DFT results

Task: estimate the r2SCAN+U shifted to the HSE06 gap result for CsMn(PO4)2 (C2/m).
Answer: calculated onset–gap separation (E_onset − E_gap) 0.00 eV, lowest photon energy with direct absorption coefficient α_dir ≥ 10 μm⁻¹ 0.34 eV, α at 589 nm (direct transitions only) 3.5 per μm and theoretical maximum power conversion efficiency of a 0.5 μm thick solar cell from direct absorption 3.9 %

Q: What does r2SCAN shifted to the HSE06 gap give for Rb2K2RhO4 (C2/m)?
A: The calculated onset–gap separation (E_onset − E_gap) is 0.03 eV, the lowest photon energy with direct absorption coefficient α_dir ≥ 10 μm⁻¹ is 3.36 eV, the α at 589 nm (direct transitions only) is 0.00 per μm and the theoretical maximum power conversion efficiency of a 0.5 μm thick solar cell from direct absorption is 7.7 %.

Q: What does r2SCAN+rVV10 shifted to the HSE06 gap give for monoclinic AuCuI2 (Pm)?
A: The calculated onset–gap separation (E_onset − E_gap) is 0.05 eV, the lowest photon energy with direct absorption coefficient α_dir ≥ 10 μm⁻¹ is 2.87 eV, the α at 589 nm (direct transitions only) is 2.8 per μm and the theoretical maximum power conversion efficiency of a 0.5 μm thick solar cell from direct absorption is 25.5 %.

Q: What does r2SCAN shifted to the HSE06 gap give for monoclinic OsHoSr2O6 (C2/m) (remark: 4f levels left out)?
A: The calculated onset–gap separation (E_onset − E_gap) is 0.70 eV, the lowest photon energy with direct absorption coefficient α_dir ≥ 10 μm⁻¹ is 3.00 eV, the α at 589 nm (direct transitions only) is 0.00 per μm and the theoretical maximum power conversion efficiency of a 0.5 μm thick solar cell from direct absorption is 5.8 %.

Task: estimate the r2SCAN+rVV10 shifted to the HSE06 gap result for Rb3K2NpS6 (C2/m).
Answer: calculated onset–gap separation (E_onset − E_gap) 0.47 eV, lowest photon energy with direct absorption coefficient α_dir ≥ 10 μm⁻¹ 2.37 eV, α at 589 nm (direct transitions only) 0.17 per μm and theoretical maximum power conversion efficiency of a 0.5 μm thick solar cell from direct absorption 15.0 %

Q: What does r2SCAN+rVV10 shifted to the HSE06 gap give for monoclinic Sm2NdK3Te6 (C2/m) (remark: 4f levels left out)?
A: The calculated onset–gap separation (E_onset − E_gap) is 0.83 eV, the lowest photon energy with direct absorption coefficient α_dir ≥ 10 μm⁻¹ is 2.81 eV, the α at 589 nm (direct transitions only) is 0.00 per μm and the theoretical maximum power conversion efficiency of a 0.5 μm thick solar cell from direct absorption is 5.9 %.

Q: What does r2SCAN shifted to the HSE06 gap + SOC give for I-AuBr (I41/amd)?
A: The calculated onset–gap separation (E_onset − E_gap) is 0.09 eV, the lowest photon energy with direct absorption coefficient α_dir ≥ 10 μm⁻¹ is 3.31 eV, the α at 589 nm (direct transitions only) is 0.00 per μm and the theoretical maximum power conversion efficiency of a 0.5 μm thick solar cell from direct absorption is 17.1 %.

Task: estimate the r2SCAN+rVV10 shifted to the HSE06 gap result for orthorhombic Ag2SrTe2 (Pnma).
Answer: calculated onset–gap separation (E_onset − E_gap) 0.05 eV, lowest photon energy with direct absorption coefficient α_dir ≥ 10 μm⁻¹ 2.04 eV, α at 589 nm (direct transitions only) 13 per μm and theoretical maximum power conversion efficiency of a 0.5 μm thick solar cell from direct absorption 30.8 %

Q: What does r2SCAN shifted to the HSE06 gap give for orthorhombic InS (indium monosulfide) (Pnnm)?
A: The calculated onset–gap separation (E_onset − E_gap) is 0.34 eV, the lowest photon energy with direct absorption coefficient α_dir ≥ 10 μm⁻¹ is 2.77 eV, the α at 589 nm (direct transitions only) is 0.00 per μm and the theoretical maximum power conversion efficiency of a 0.5 μm thick solar cell from direct absorption is 9.6 %.

Task: estimate the r2SCAN+rVV10 shifted to the HSE06 gap result for monoclinic HfY2Rb2Se6 (C2/m).
Answer: calculated onset–gap separation (E_onset − E_gap) 0.83 eV, lowest photon energy with direct absorption coefficient α_dir ≥ 10 μm⁻¹ 3.33 eV, α at 589 nm (direct transitions only) 0.00 per μm and theoretical maximum power conversion efficiency of a 0.5 μm thick solar cell from direct absorption 2.1 %

Q: What does r2SCAN shifted to the HSE06 gap give for orthorhombic USr2N3 (Fddd)?
A: The calculated onset–gap separation (E_onset − E_gap) is 0.05 eV, the lowest photon energy with direct absorption coefficient α_dir ≥ 10 μm⁻¹ is 3.71 eV, the α at 589 nm (direct transitions only) is 0.00 per μm and the theoretical maximum power conversion efficiency of a 0.5 μm thick solar cell from direct absorption is 16.7 %.

Q: What does r2SCAN shifted to the HSE06 gap give for tetragonal Bi2EuO4Cl (P4/mmm)?
A: The calculated onset–gap separation (E_onset − E_gap) is 0.91 eV, the lowest photon energy with direct absorption coefficient α_dir ≥ 10 μm⁻¹ is 3.51 eV, the α at 589 nm (direct transitions only) is 0.00 per μm and the theoretical maximum power conversion efficiency of a 0.5 μm thick solar cell from direct absorption is 4.6 %.

Task: estimate the r2SCAN+U shifted to the HSE06 gap result for CuCo2O4 (I41/amd).
Answer: calculated onset–gap separation (E_onset − E_gap) 0.14 eV, lowest photon energy with direct absorption coefficient α_dir ≥ 10 μm⁻¹ 2.96 eV, α at 589 nm (direct transitions only) 0.00 per μm and theoretical maximum power conversion efficiency of a 0.5 μm thick solar cell from direct absorption 9.6 %

Q: What does r2SCAN+U+rVV10 shifted to the HSE06 gap give for TlSrFe2Br8 (P1)?
A: The calculated onset–gap separation (E_onset − E_gap) is 0.75 eV, the lowest photon energy with direct absorption coefficient α_dir ≥ 10 μm⁻¹ is 3.24 eV, the α at 589 nm (direct transitions only) is 0.00 per μm and the theoretical maximum power conversion efficiency of a 0.5 μm thick solar cell from direct absorption is 10.2 %.

Task: estimate the r2SCAN+U shifted to the HSE06 gap result for NiPdF5 (P-1).
Answer: calculated onset–gap separation (E_onset − E_gap) 0.25 eV, lowest photon energy with direct absorption coefficient α_dir ≥ 10 μm⁻¹ 2.89 eV, α at 589 nm (direct transitions only) 0.00 per μm and theoretical maximum power conversion efficiency of a 0.5 μm thick solar cell from direct absorption 5.3 %

Task: estimate the r2SCAN+rVV10 shifted to the HSE06 gap result for KBeSbSe3 (P21/m).
Answer: calculated onset–gap separation (E_onset − E_gap) 0.21 eV, lowest photon energy with direct absorption coefficient α_dir ≥ 10 μm⁻¹ 2.65 eV, α at 589 nm (direct transitions only) 0.00 per μm and theoretical maximum power conversion efficiency of a 0.5 μm thick solar cell from direct absorption 15.1 %